Simulation summary

Formula, Space group, System, Method, Computed band gap [eV]
Mg6InAl, P4/mmm, -, TPSS, 0.00
Sc5GaN6, C2/m, +3% biaxial strain parallel to (001), SCAN, 0.71